{"formula": "Ag1 As1 Cu2 Te4", "sg": "I-42m", "xc": "r²SCAN+rVV10", "plasma frequency [eV]": 1.29, "rms Fermi velocity [×10⁵ m/s]": 3.50, "resistivity times mean free path [×10⁻¹⁶ Ω m²]": 106, "lowest plasma frequency [eV]": 1.29, "highest plasma frequency [eV]": 1.31, "resistivity times mean free path along best axis [×10⁻¹⁶ Ω m²]": 105}